DFT results

OFR2 gives CuYSi3 in P2/m a N(E) within ~0.2 eV of EF of 0.196 states/eV per atom.
DFT-PBEsol predicts that a RuLa5Te4(001) slab in I4/m (d_slab = 12.8 Å) has a N(E) within ~0.2 eV of EF of 0.783 states/eV per atom.
DFT-HSE06 predicts that In2CuNiPd in P3m1 has a N(E) within ~0.2 eV of EF of 0.414 states/eV per atom.
HISS gives the (11-20) surface of AuSn2Sb in R-3m (8.4 Å film) a N(E) within ~0.2 eV of EF of 0.363 states/eV per atom.
DFT-PBEsol gives the (100) surface of Mo5Ag in C2/m (7.7 Å film) a N(E) within ~0.2 eV of EF of 0.857 states/eV per atom.
DFT-HSE06 predicts that a FeHf4(100) slab in I4/m (d_slab = 7.7 Å) has a N(E) within ~0.2 eV of EF of 0.670 states/eV per atom, a spin polarisation in the vicinity of the Fermi level of 25.90 % and a largest local spin magnetic moment μ_spin of 2.039 μB.
PBEsol+SOC predicts that the (11-20) surface of NaFeH3 in P63/mmc (5.0 Å film) has a N(E) within ~0.2 eV of EF of 0.444 states/eV per atom, a largest local spin magnetic moment μ_spin of 1.801 μB and a largest single-atom μ_orb (magnitude) of 0.125 μB.
HISS predicts that a CuSc3O(110) slab in Cmcm (d_slab = 6.3 Å) has a N(E) within ~0.2 eV of EF of 0.540 states/eV per atom.
DFT-PBEsol gives a Pd2Co3Fe(11-20) slab in P3m1 (d_slab = 7.8 Å) a N(E) within ~0.2 eV of EF of 0.949 states/eV per atom, a spin polarisation in the vicinity of the Fermi level of -70.56 % and a largest local spin magnetic moment μ_spin of 2.985 μB.
SOGGA predicts that an AlCo2W(110) slab in P4/mmm (d_slab = 3.8 Å) has a N(E) within ~0.2 eV of EF of 1.002 states/eV per atom.
DFT-PBEsol gives the (100) surface of Co4PtNi8 in C2/m (3.9 Å film) a N(E) within ~0.2 eV of EF of 1.484 states/eV per atom, a spin polarisation in the vicinity of the Fermi level of -75.76 % and a largest local spin magnetic moment μ_spin of 1.980 μB.
DFT (LDA) gives a Cr2V(001) slab in I4/mmm (d_slab = 17.2 Å) a N(E) within ~0.2 eV of EF of 0.670 states/eV per atom, a spin polarisation in the vicinity of the Fermi level of 5.23 % and a largest local spin magnetic moment μ_spin of 1.853 μB.
DFT (LDA) gives CeCu2Si2 in I4/mmm a N(E) within ~0.2 eV of EF of 1.653 states/eV per atom.
MS1 gives a thin (0001)-oriented layer of Rh2Sc3 (~11 Å thick, outermost Sc replaced by Hf) a N(E) within ~0.2 eV of EF of 0.742 states/eV per atom.
DFT-PBEsol gives a Ni3Co8Fe(10-10) slab in P-31m (d_slab = 7.4 Å) a N(E) within ~0.2 eV of EF of 1.185 states/eV per atom, a spin polarisation in the vicinity of the Fermi level of -77.99 % and a largest local spin magnetic moment μ_spin of 2.466 μB.
optB88-vdW gives a MoTi2Sb(110) slab in P4/mmm (d_slab = 4.8 Å) a N(E) within ~0.2 eV of EF of 1.116 states/eV per atom.